Computed values

formula & case & theory & remark & log10 of the desorption rate constant in s⁻¹ (200 °C) & log10 of the desorption rate constant in s⁻¹ (300 °C) & log10 of the desorption rate constant in s⁻¹ (400 °C) \\
\hline
AlCp adsorbed on Al-terminated NiAl(100) & - & detailed balance with unit sticking on RPBE//rev-vdW-DF2 & the same calculation in rev-vdW-DF2 missed its lab check on binding energies; an adsorbate's ring lies on the surface, and has nearly left its metal & 3.5 & 6.0 & 7.8 \\
AlH2(dmap) adsorbed on Al/Cu-terminated η2-CuAl(001) (axes b < c < a) & dmap: 1-dimethylamino-2-propoxide & detailed balance with unit sticking on optB88-vdW//rev-vdW-DF2 & the same calculation in rev-vdW-DF2 missed its lab check on binding energies & -9.0 & -4.2 & -0.8 \\